{"formula": "AuNbZr2", "sg": "P4/mmm, tetragonal", "xc": "SCAN+rVV10", "density of states within about 0.2 eV of the Fermi level [states/eV per atom]": 0.979, "mean Fermi velocity [10⁵ m/s]": 3.994}
{"formula": "NbPt3Al2", "sg": "P4/mmm", "xc": "PBEsol", "density of states within about 0.2 eV of the Fermi level [states/eV per atom]": 0.491, "shear modulus (Hill average) [GPa]": 80.06, "Young's modulus (Hill average) [GPa]": 214.4, "elastic constant C11 [GPa]": 339.0, "elastic constant C12 [GPa]": 122.9, "elastic constant C13 [GPa]": 194.8}
{"formula": "Pt8Ag", "sg": "P-31m", "xc": "r2SCAN+rVV10", "density of states within about 0.2 eV of the Fermi level [states/eV per atom]": 1.381}
{"formula": "Ag3Mg", "sg": "P6_3/mmc, hexagonal", "case": "(0001) slab, 9.5 Å film", "xc": "r2SCAN", "remark": "doubtful", "density of states within about 0.2 eV of the Fermi level [states/eV per atom]": 0.330}
{"formula": "Zn4Ag", "sg": "I4/m, tetragonal", "case": "(110) slab, 4.3 Å film", "xc": "SCAN+rVV10", "remark": "doubtful", "density of states within about 0.2 eV of the Fermi level [states/eV per atom]": 0.380}
{"formula": "AlRh8", "sg": "I4/mmm, tetragonal", "case": "(110) slab, 17.0 Å film", "xc": "PBEsol", "density of states within about 0.2 eV of the Fermi level [states/eV per atom]": 1.476}
{"formula": "Ir2Fe", "sg": "C2/m, monoclinic", "case": "(100) slab, 9.3 Å film", "xc": "PBEsol", "remark": "not the ground state", "density of states within about 0.2 eV of the Fermi level [states/eV per atom]": 1.276, "spin polarisation near the Fermi level [%]": 1.13, "largest spin moment on one atom [μB]": 2.277}
{"formula": "Ta2Zr3C5", "sg": "C2/m, monoclinic", "case": "(100) slab, 4.7 Å film", "xc": "AM05", "density of states within about 0.2 eV of the Fermi level [states/eV per atom]": 0.874}
{"formula": "MgSrBa2", "sg": "P4mm, tetragonal", "xc": "r2SCAN+SOC", "density of states within about 0.2 eV of the Fermi level [states/eV per atom]": 1.287, "mean Fermi velocity [10⁵ m/s]": 2.662}
{"formula": "rock-salt GaTe", "sg": "Fm-3m", "xc": "PBEsol", "density of states within about 0.2 eV of the Fermi level [states/eV per atom]": 0.397, "mean Fermi velocity [10⁵ m/s]": 11.52}
{"formula": "Ni3Pt2", "sg": "I4/mmm, tetragonal", "case": "(101) slab, 5.3 Å film", "xc": "HSE06", "remark": "doubtful", "density of states within about 0.2 eV of the Fermi level [states/eV per atom]": 0.323}
{"formula": "Rh6Fe2B", "sg": "Fm-3m, cubic", "xc": "r2SCAN", "density of states within about 0.2 eV of the Fermi level [states/eV per atom]": 0.589, "spin polarisation near the Fermi level [%]": 26.02, "shear modulus (Hill average) [GPa]": 100.6, "Young's modulus (Hill average) [GPa]": 264.4, "elastic constant C11 [GPa]": 354.6, "elastic constant C12 [GPa]": 178.6}
{"formula": "Cu4Au5Ge", "sg": "P4/mmm, tetragonal", "case": "(101) slab, 12.2 Å film", "xc": "PBEsol", "density of states within about 0.2 eV of the Fermi level [states/eV per atom]": 0.284}
{"formula": "BiSnTi4N2", "sg": "P-6m2, hexagonal", "case": "(11-20) slab, 4.8 Å film", "xc": "HSE12", "remark": "doubtful: the k-mesh, or the interpolation on it, may be too coarse", "density of states within about 0.2 eV of the Fermi level [states/eV per atom]": 0.297}
{"formula": "Cu3Ge", "sg": "I4/mmm, tetragonal", "case": "(100) slab, 11.0 Å film", "xc": "r2SCAN+SOC", "remark": "doubtful", "density of states within about 0.2 eV of the Fermi level [states/eV per atom]": 0.278}
{"formula": "Ag4RuY5", "case": "(101)-cut slab, about 10 Å thick (on the ordered crystal's own axes), with Cu for the outermost Ag", "xc": "r2SCAN", "density of states within about 0.2 eV of the Fermi level [states/eV per atom]": 0.773}
{"formula": "Cu2Ni2Ru", "sg": "R-3m, rhombohedral", "case": "(11-20) slab, 8.9 Å film", "xc": "optB86b-vdW", "density of states within about 0.2 eV of the Fermi level [states/eV per atom]": 1.152}
{"formula": "SnLa2Se5", "case": "(100)-cut slab, about 12 Å thick (on the ordered crystal's own axes), with Te for the outermost Se", "xc": "rev-vdW-DF2", "density of states within about 0.2 eV of the Fermi level [states/eV per atom]": 0.128}
{"formula": "Zr2PtGa2", "sg": "P4/mbm", "case": "(100) surface, 6.5 Å film", "xc": "HISS", "density of states within about 0.2 eV of the Fermi level [states/eV per atom]": 0.571}
{"formula": "InPd2Zr", "case": "(110)-cut slab, about 9 Å thick", "xc": "v2-sregTM", "density of states within about 0.2 eV of the Fermi level [states/eV per atom]": 0.695}
{"formula": "AgPt4", "sg": "C2/m, monoclinic", "xc": "r2SCAN", "density of states within about 0.2 eV of the Fermi level [states/eV per atom]": 1.325}
{"formula": "Sr2LaRh", "sg": "R3m", "xc": "PBEsol", "density of states within about 0.2 eV of the Fermi level [states/eV per atom]": 0.685, "mean Fermi velocity [10⁵ m/s]": 2.315, "shear modulus (Hill average) [GPa]": 8.83, "Young's modulus (Hill average) [GPa]": 23.24, "elastic constant C11 [GPa]": 42.05, "elastic constant C12 [GPa]": 14.67}
{"formula": "Zn5Rh6B", "sg": "Immm, orthorhombic", "case": "(001) slab, 6.1 Å film", "xc": "HSE06", "density of states within about 0.2 eV of the Fermi level [states/eV per atom]": 0.424}
{"formula": "BiSnIn", "sg": "F-43m, cubic", "xc": "SG4", "density of states within about 0.2 eV of the Fermi level [states/eV per atom]": 0.355, "mean Fermi velocity [10⁵ m/s]": 6.664}